## Ga3BiSb2Se6Te3 (P31m)
r2SCAN+rVV10 results
remark: doubtful: it includes the strain energy of another functional's geometry
energy relative to the composition-weighted average of GaSbSe2Te and GaBiSe2Te in their P3m1 forms: -0.468 meV per atom

## WInO4 (Cmmm, No. 65)
r2SCAN+SOC results
N(E) within ~0.4 eV of E_F: 0.238 states/eV per atom

## Ir7NiSn2Ge2 (Cm, No. 8)
SevenNet-l3i5 (machine-learned potential) results
volume: 15.5 Å³/atom

## V2WMo2(10-11) surface (R-3m, No. 166), 10.8 Å thick film
r2SCAN+rVV10 results
workfunction: 3.69 eV

## Ca2Pd6As3 (P-62m, No. 189)
HSE06 hybrid DFT results
N(E) within ~0.4 eV of E_F: 0.227 states/eV per atom

## YGaAl6N8 (P-42m, No. 111), barium on the yttrium site (Ba_Y), 1 of 4 replaced
MS0 results
remark: doubtful: it includes the strain energy of another functional's geometry
substitutional energy: 5.75 eV

## NaF3 (R-3m, No. 166)
HSE12 results
computed band-gap energy: 4.92 eV

## Ca3Pt8In (R3m, No. 160)
r2SCAN meta-GGA results
lattice constant a: 5.391 angstrom
c lattice constant: 26.40 angstrom

## Y3PSb2 (Fmmm, No. 69)
MS2 results
volume: 27.0 Å³/atom

## K2MgGeS4(100) surface (C2, No. 5), 3.5 Å thick film
GGA-PBEsol results
computed direct band gap: 2.173 eV

## BaPdP (P213, No. 198), boron on the phosphorus site (B_P), 1 of 16 replaced
OFR2 results
remark: doubtful: it includes the strain energy of another functional's geometry
substitutional energy: 2.25 eV

## Cd4HgS3Se2 (R3m), (010) surface, 6.3 Å film
HSE06 hybrid DFT results
valence band maximum below the vacuum level: 6.28 eV